Simulation summary

Formula, Symmetry, Functional, Remark, Formation enthalpy [eV atom⁻¹]
Zn2SSe, F-43m, DFT-PBEsol, doubtful: it includes the strain energy of another functional's geometry, -0.7
InGaAlAs3, P3m1, revTPSS, -, -0.3
TaW2MoSe8, Pmm2, rSCAN, doubtful: it includes the strain energy of another functional's geometry, -0.7
cadmium chromium selenide spinel, -, DFT-r2SCAN, doubtful: it includes the strain energy of another functional's geometry, -0.8
VCo2PdSi2, P21/m, DFT-PBEsol, -, -0.6
RhCoCuAl, F-43m, MACE-MPA-0 (machine-learned potential), -, -0.3
In4Ga2P3Sb2As, Cm, PET-OMAD-S (machine-learned potential), -, -0.2
PtNi3Al4, Cmmm, DFT-PBEsol, -, -0.7
InAlPAs, Pmm2, DFT-PBE, -, -0.4
Bi2Sb2SeTe5, Cm, DFT (LDA), -, -0.2
Mn5Ga3, P63/mcm, DFT-PBE, -, 0.0
RuCu3, Cmmm, DFT-PBEsol, -, 0.2
LiMgAlF6, P312, DFT-PBEsol, -, -3.5
SrHfBi2Sb2, Aem2, DFT-PBEsol, -, -0.3
Mg4SiGe3N8, P1, MACE-MPA-0 (machine-learned potential), -, -0.7
Co2Pt2PbGe, P-6m2, DFT-r2SCAN, doubtful, 0.1